Crystal  Space group  Case  Method  Remark  Result  expt.
CuLaCaSSe₂  Cmcm, #63  scandium-for-calcium substitution, substitution level 1/6  GGA-PBEsol  -  substitutional energy 1.3 eV  -
AlYMgGe₂  P3m1, #156  lithium-for-magnesium substitution, x_Li = 11.1%  GGA-PBEsol  -  density of states within about 0.4 eV of the Fermi energy 0.181 states/eV per atom  -
WNbS₃Se  -  neutral selenium-on-sulfur antisite defect (site 2 of 3) in a sheet, calculated in a cell of 36 atoms  rev-vdW-DF2  doubtful  work function 5.9 eV  -
IrMnCaGe₂  I4̄m2, #119  -  GGA-PBEsol  -  incompressibility 115 GPa  -
Zn₃HfMg₂  -  (101)-oriented slab, approximately 12 Å thick, {310} in cubic notation, with lithium replacing the outermost magnesium  HSE12+SOC  -  theoretical bandgap 0.0 eV  -
titanium monoselenide  Pnma, #62  (110) face, slab thickness = 6.0 Å  LDA  -  theoretical bandgap 0.0 eV  -
NaCl-type rubidium bromide  -  oxygen-for-bromine substitution, substitution level 1/16  HSE06  doubtful: the cells may be in different spin or electronic states, so their differences needn't come from the stated change  theoretical largest gap near E_F 3.469 eV; theoretical energy of the lowest unoccupied state relative to the highest occupied state 3.469 eV  undoped RbBr (Fm-3m): band gap = 7.7 eV (single crystal)
paramelaconite (Cu₄O₃)  -  nitrogen-for-oxygen substitution (site 1 of 2), x_N = 16.7%  r²SCAN  -  unit cell dimension a 5.791 Å; length of lattice vector c 9.800 Å; average bond length at the dopant site (4 nearest neighbors) 1.873 Å; volume change per atom -0.892 %  -